Computed values

| formula | case | theory | Hirshfeld spin per CO | Hirshfeld spin density on the nitrosyl group | stockholder spin population of the pyridine ligand |
|---|---|---|---|---|---|
| gaseous Co(CO)2(NO)(py)⁺ | doublet, cation of: dicarbonyl(nitrosyl)(pyridine)cobalt | ωB97X-D3(BJ) | 0.01 | -0.83 | 0.05 |